First-principles data

## calcium zirconate (R-3), at 600 kelvin
r2SCAN meta-GGA results
heat-carrier mean free path (median): 28 nm
median vg (heat carriers): 3.5 km/s
median relaxation time τ of the heat carriers: 6.6 ps

## Nb2S9 (P-1), at 300 kelvin
r2SCAN+rVV10 results
heat-carrier mean free path (median): 28 nm
median vg (heat carriers): 2.1 km/s
median relaxation time τ of the heat carriers: 14 ps